InGaZnO4, recoil event initiated on the oxygen sublattice, layered, Ga/Zn-ordered structure, axes b < a < c, bonded to 2 Ga and 2 Zn, 182-atom cell at 0 K, kicked about 3° off [-100], 58° from pointing at a bonded neighbour, on a line that passes 0.5 Å from the Ga atom 3.9 Å ahead, one trajectory after a recoil of 24.8 eV by r2SCAN molecular dynamics → final N_vac(Ga) 0.00, final N_vac(In) 0.00, final N_vac(O) 1, final N_vac(Zn) 0.00, number of surviving interstitials, off-site atoms and antisites 1, number of replacement atoms (excluding antisites) 0.00